| formula | case | method | remark | Si 2p3/2 BE (vs. E_vac of the adsorbate-free surface, one-point calibration to experiment) [eV] |
|---|---|---|---|---|
| bare GaN(10-10) | Si atom (in H7NSi3; bonded to 2 H and N, and to N of the surface; one of 2 alike) of reacted trisilylamine (split into H7NSi3 (on N) and 2 × H (on Ga)), coverage 1.01 per nm² | HSE06 ΔSCF on r2SCAN+rVV10 geometries | its lab check passed, but had no case like this; other products may be lower | 106.57 |